We ran PBEsol on Mn at the Si site of the Σ9 (221) symmetric tilt grain boundary about [1-10] in fluorite CoSi2 (0.79 solute atoms/nm²) (remark: not checked against measurements) and found that its most-stable-site segregation energy, bulk CoSi2 same-site reference, negative when bound is -1.15 eV. When the point defect Cd_B in titanium diboride (P6/mmm) (chemical potentials bounded by the elemental phases or spontaneous vacancy formation, competing compounds not considered) is calculated with r2SCAN (remark: not checked against measurements; may not be converged with the cell's size), the heat of solution of bulk cadmium at the Ti-rich limit is 6.70 eV and the heat of solution of bulk cadmium at the B-rich limit is 8.38 eV.